{"compound": "CrRh6Sn", "space_group": "P4/mmm", "system": "neutral Sn vacancy, 32-atom cell", "method": "r2SCAN", "mean outward relaxation of the nearest neighbours around the defect [Å]": -0.056, "maximum displacement of a host atom from its unrelaxed position [Å]": 0.066}